Computed values

PBEsol gives trigonal Ca-Pd-Au-In compound Ca₂PdAu₃In₂ (space group P3m1) a density of states N(E) averaged over approximately EF ± 0.4 eV of 0.433 states/eV per atom.
r2SCAN+SOC gives Na substituting for Hf in HfMoCr4 (space group F-43m) (1 in 4) a density of states N(E) averaged over approximately EF ± 0.4 eV of 0.738 states/eV per atom.
MS1 predicts that Au incorporated on the Zr sublattice (AuZr) in rhombohedral aluminum zirconium carbide (Al₄Zr₂C₅) (space group R3̄m) (sublattice concentration 1/8) has a density of states N(E) averaged over approximately EF ± 0.4 eV of 0.189 states/eV per atom.
PBEsol gives Ca2NbPt3Ge4 (space group C222) a density of states N(E) averaged over approximately EF ± 0.4 eV of 0.452 states/eV per atom.
In experiments on UGa3 (Pm-3m), the ordered moment is 0.9 μB (for U, magnetically ordered state). r²SCAN gives cubic U-Ga compound UGa₃ (space group Pm3̄m) a density of states N(E) averaged over approximately EF ± 0.4 eV of 0.466 states/eV per atom and a largest on-site spin moment of 2.334 μ_B.
SG4 gives a neutral native Sr interstitial (Srᵢ) in rhombohedral Sr-Ir-Zn compound Sr₂IrZn (space group R3m) (calculated in a cell of 28 atoms) a density of states N(E) averaged over approximately EF ± 0.4 eV of 0.616 states/eV per atom.
r²SCAN predicts that Zn incorporated on the Pt sublattice (Zn_Pt) (site 1 of 2) in tetragonal V-Rh-Pt compound V₅RhPt₄ (space group P4/mmm) (x_Zn = 12.5%) has a density of states N(E) averaged over approximately EF ± 0.4 eV of 0.873 states/eV per atom.
PBEsol gives a neutral vacancy on the O sublattice (VO) (next to 2 Ir and 1 Ru) in orthorhombic ruthenium iridium oxide (RuIrO₄) (space group Cmmm) (calculated in a cell of 24 atoms) a density of states N(E) averaged over approximately EF ± 0.4 eV of 0.537 states/eV per atom.
HSE12s gives S incorporated on the P sublattice (SP) in tetragonal strontium iron phosphide (SrFe₂P₄) (space group I4/mmm) (sublattice concentration 1/16) (remark: doubtful: the cell isn't fully relaxed) a density of states N(E) averaged over approximately EF ± 0.4 eV of 0.301 states/eV per atom.
r²SCAN gives Gd substituting for La (next to 4 Al and 7 Ga) in La3Ga3Al (space group P-1) (1 in 12) a density of states N(E) averaged over approximately EF ± 0.4 eV of 0.621 states/eV per atom, a near-EF spin polarization of 21.43 %, a total magnetic moment per cell of 11.62 μ_B and a largest on-site spin moment of 7.395 μ_B.
r²SCAN predicts that In incorporated on the Ga sublattice (InGa) in hexagonal Ba-Ga-Al compound Ba₃Ga₂Al₃ (space group P6₃/mmc) (sublattice concentration 1/8) has a density of states N(E) averaged over approximately EF ± 0.4 eV of 0.405 states/eV per atom.
PBEsol gives Sn incorporated on the Ga sublattice (SnGa) in monoclinic La-Ga compound LaGa (space group C2/c) (sublattice concentration 1/14) a density of states N(E) averaged over approximately EF ± 0.4 eV of 1.049 states/eV per atom.
PBEsol predicts that Au3In5Sn (space group P3m1) has a density of states N(E) averaged over approximately EF ± 0.4 eV of 0.338 states/eV per atom.
mTASK gives CuSn2 (space group Fm-3m) (remark: doubtful) a density of states N(E) averaged over approximately EF ± 0.4 eV of 0.420 states/eV per atom.
PBEsol gives Co substituting for Si in Ir3Si (space group I4/mcm) (1 in 8) a density of states N(E) averaged over approximately EF ± 0.4 eV of 0.704 states/eV per atom, a near-EF spin polarization of 3.46 %, a total magnetic moment per cell of 2.403 μ_B and a largest on-site spin moment of 1.623 μ_B.
PBEsol predicts that Lu incorporated on the Sn sublattice (LuSn) in tetragonal SnO (sublattice concentration 1/16) has a density of states N(E) averaged over approximately EF ± 0.4 eV of 0.113 states/eV per atom.